r²SCAN run on glassy InGaZnO4, O atom (bonded to 2 In, 1 Ga and 1 Zn; 2.54 Å from the defect) at an O vacancy (charge +2; the missing O was bonded to 2 In, 1 Ga and 1 Zn; nearest metals Ga at 2.2 Å, Zn at 2.4 Å, In at 2.4 Å, In at 3.0 Å and Zn at 3.4 Å) (remark: such values missed their lab check; a learned potential made the glass) finished: C_Q(¹⁷O) = 1.52 MHz, asymmetry parameter η of the electric field gradient tensor = 0.31
LAK on r2SCAN geometries run on amorphous phase of In-Ga-Zn-O with 5:1:3 cation stoichiometry, O atom (bonded to 1 In, 1 Ga and 1 Zn at 1.83 to 2.15 Å), melt-quench model no. 3, without defects (remark: such values missed their lab check; a learned potential made the glass) finished: C_Q(¹⁷O) = 3.14 MHz
r²SCAN run on amorphous phase of In-Ga-Zn-O with 2:1:1 cation stoichiometry, O atom (bonded to 3 In; 2.70 Å from the defect) at interstitial H (charge -1; as a hydroxyl; nearest metals Ga at 2.4 Å, Ga at 2.7 Å, In at 2.7 Å, Ga at 2.8 Å and Ga at 3.1 Å) (remark: such values missed their lab check; a learned potential made the glass; the structure isn't a minimum in HSE06; it may ionize in a larger cell; metals trap two of the electrons, and in HSE06 such forms are almost never as stable as charge +1) finished: C_Q(¹⁷O) = 3.63 MHz, asymmetry parameter η of the electric field gradient tensor = 0.60
r²SCAN run on amorphous phase of In-Ga-Zn-O with 3:1:2 cation stoichiometry, O atom (bonded to 1 In, 1 Ga and 2 Zn; 3.16 Å from the defect) at an O vacancy (charge +2; the missing O was bonded to 3 In and 1 Zn; nearest metals Zn at 1.9 Å, In at 1.9 Å, In at 2.6 Å, In at 2.9 Å and In at 3.0 Å) (remark: such values missed their lab check; a learned potential made the glass) finished: C_Q(¹⁷O) = -3.36 MHz, asymmetry parameter η of the electric field gradient tensor = 0.76